{"compound": "RuNi3Si4", "space_group": "R3", "method": "r2SCAN+SOC", "D(E) averaged from about 0.4 eV below to about 0.4 eV above EF [states/eV per atom]": 0.285}
{"compound": "HfPd8Al2", "space_group": "Immm", "system": "(010) surface, 10.3 Å film", "method": "MS-B86bl", "D(E) averaged from about 0.2 eV below to about 0.2 eV above EF [states/eV per atom]": 0.324}
{"compound": "TiCoNiZn(110)", "space_group": "F-43m", "system": "slab thickness = 4.1 Å", "method": "SevenNet-l3i5 (machine-learned potential)", "surface energy σ [J/m^2]": 1.4}
{"compound": "Ta5Fe(101)", "space_group": "P4/mmm", "system": "slab thickness = 12.1 Å", "method": "r2SCAN+rVV10", "surface energy σ [J/m^2]": 3.2}
{"compound": "LuZn2", "space_group": "Imma", "system": "(110) surface, 5.5 Å film", "method": "HISS", "remark": "doubtful: it includes the strain energy of another functional's geometry", "surface energy σ [J/m^2]": 1.6}
{"compound": "MgIrO4", "space_group": "Pnc2", "system": "S_O (next to 2 Ir and 1 Mg), 1 out of 16", "method": "GAM", "remark": "doubtful: it includes the strain energy of another functional's geometry", "energy of substitution [eV]": 1.5}
{"compound": "hcp nickel(10-11)", "system": "slab thickness = 3.7 Å", "method": "DFT-r2SCAN", "D(E) averaged from about 0.2 eV below to about 0.2 eV above EF [states/eV per atom]": 1.328, "spin polarization near EF [%]": -79.75, "maximum site-projected spin moment [Bohr magnetons]": 0.962}
{"compound": "Rb4IrO4", "space_group": "C2/m", "system": "neutral Rb vacancy (6-fold site), 36-atom cell", "method": "DFT-r2SCAN", "total magnetic moment per cell [Bohr magnetons]": 11, "maximum site-projected spin moment [Bohr magnetons]": 1.319}